Calculated properties

Q: What does r2SCAN give for a Ga atom (bonded to 5 O at 1.84 to 2.13 Å) in amorphous InGaZnO4 of low density (5.24 g/cm³) (defect-free, quenched sample 5) (remark: such values missed their lab check; a learned potential made the glass)?
A: The quadrupole coupling C_Q of ⁷¹Ga is 11.7 MHz and the field-gradient asymmetry η is 0.72.